Simulation summary

triclinic CuAs2O6 (space group P-1) (-2.4% strain along [010], no Poisson relaxation) was studied in HSE06+D3, where its magnetic moment equals 0.11 μB per atom.

cubic HfTiBr6 (space group Fm-3m) was studied in TPSS (remark: not the ground state), where its magnetic moment equals 0.25 μB per atom.